{"compound": "alpha-LiH₂N", "method": "DFT-r2SCAN", "lattice constant a [Å]": 4.912, "lattice constant c [Å]": 10.22, "observed": "a = 5.016, c = 10.22 Å (tetragonal)"}
{"compound": "GaIn₂As₃", "space_group": "I4̄m2", "system": "neutral As vacancy defect (VAs) (next to 4 In), 30-atom cell", "method": "DFT-PBEsol", "mean outward shift of the defect site's first shell of neighbours [Å]": -0.413, "largest shift of a host atom [Å]": 0.479}
{"compound": "VTa₂C₃", "space_group": "P3̄m1", "system": "neutral antisite Ta on the vanadium sublattice (Ta_V), 24-atom cell, from the pure elements", "method": "DFT-PBE", "formation energy [eV]": -0.29}
{"compound": "CuIrBeLi", "space_group": "F4̄3m", "system": "Cu-site Ag (AgCu), 1 in 8", "method": "DFT-PBEsol", "density of states within about 0.4 eV of the Fermi level [states/eV per atom]": 0.264}
{"compound": "Sn₂Ge₃SeTe₄", "space_group": "Cm", "method": "PET-OMAD-S (machine-learned potential)", "remark": "without LO-TO splitting", "highest zone-center phonon frequency [cm⁻¹]": 164}
{"compound": "Sc2InAl2N5", "space_group": "C2/m", "method": "PET-OMAD-S (machine-learned potential)", "formation energy [eV per atom]": -1.26}
{"compound": "L12 LaPd3", "space_group": "Pm-3m", "system": "(111) surface, 7.2 Å film", "method": "optB88-vdW", "work function [eV]": 3.83}
{"compound": "NbHf₂C₃", "space_group": "Immm", "method": "PET-OMat-S (machine-learned potential)", "formation energy [eV per atom]": -0.87}
{"compound": "Nb₃TaAsP₃", "space_group": "Pmm2", "system": "neutral Nb vacancy defect (VNb) (next to 6 P), 32-atom cell", "method": "DFT-PBEsol", "mean outward shift of the defect site's first shell of neighbours [Å]": -0.041, "largest shift of a host atom [Å]": 0.078}
{"compound": "PdNiSi2", "space_group": "P21/m", "system": "(001) surface, 11.9 Å film", "method": "DFT-PBE", "density of states within about 0.2 eV of the Fermi level [states/eV per atom]": 0.436}
{"compound": "rutile-type ZrO2", "space_group": "P42/mnm", "system": "neutral Zr vacancy, 24-atom cell", "method": "DFT-PBE", "mean outward shift of the defect site's first shell of neighbours [Å]": 0.235, "largest shift of a host atom [Å]": 0.553}
{"compound": "L11 NiCu", "space_group": "R-3m", "system": "(10-10) surface, 5.7 Å film", "method": "DFT-PBE", "density of states within about 0.2 eV of the Fermi level [states/eV per atom]": 1.052, "spin polarisation near the Fermi level [%]": -58.57, "largest spin moment on one atom [μB]": 0.606}